Calculated properties

r²SCAN with HSE06 band edges gives C(O) in pseudowollastonite-type BaGeO3 (Wyckoff position 8f (0.11, 0.31, 0.75)) an E(4+/3+) - E_VBM of 0.72 eV, an E_CBM - E(4+/3+) of 4.69 eV, an E(-/2-) - E_VBM of 4.67 eV and an E_CBM - E(-/2-) of 0.75 eV.

HSE06 predicts that F(Te) in α-As2Te3 (4i site at (0.28, 0, 0.34)) has an E(+/-) - E_VBM of 0.57 eV and an E_CBM - E(+/-) of 0.18 eV.

r²SCAN+rVV10 with HSE06 band edges predicts that Se(Cd) in Cd2TeSe in I-42d, no. 122 (remark: further charges may be stable) has an E(2+/+) - E_VBM of 0.05 eV, an E_CBM - E(2+/+) of 1.42 eV, an E(+/0) - E_VBM of 0.24 eV, an E_CBM - E(+/0) of 1.23 eV, an E(0/2-) - E_VBM of 1.32 eV and an E_CBM - E(0/2-) of 0.14 eV.

DD-RSH-CAM gives Nb(Hf) in α-BaHf(PO4)2 an E(+/0) - E_VBM of 4.71 eV, an E_CBM - E(+/0) of 4.64 eV, an E(0/-) - E_VBM of 6.23 eV, an E_CBM - E(0/-) of 3.12 eV, an E(-/3-) - E_VBM of 8.20 eV and an E_CBM - E(-/3-) of 1.14 eV.

HSE06 predicts that S vacancy in K3Ge(OH)S3·H2O in P-1 (site 2i at 0.23 0.27 0.91) (remark: further charges may be stable) has an E(2+/0) - E_VBM of 1.83 eV and an E_CBM - E(2+/0) of 2.45 eV.

DD-RSH-CAM predicts that Zr(i) in Zr(PO4)F in C2/c, no. 15 (remark: further charges may be stable) has an E(4+/3+) - E_VBM of 4.59 eV, an E_CBM - E(4+/3+) of 4.09 eV, an E(3+/2+) - E_VBM of 4.94 eV, an E_CBM - E(3+/2+) of 3.74 eV, an E(2+/+) - E_VBM of 6.49 eV and an E_CBM - E(2+/+) of 2.19 eV.

DD-RSH-CAM gives F(O) in Pd(IO3)2 in Pbca, no. 61 (8c site (0.24, 0.72, 0.29)) an E(+/0) - E_VBM of 2.26 eV, an E_CBM - E(+/0) of 2.04 eV, an E(0/-) - E_VBM of 2.48 eV and an E_CBM - E(0/-) of 1.83 eV.

r²SCAN with HSE06 band edges gives Cu(i) in sulvanite-type Cu3NbS4 an E(+/0) - E_VBM of 2.00 eV and an E_CBM - E(+/0) of 0.63 eV.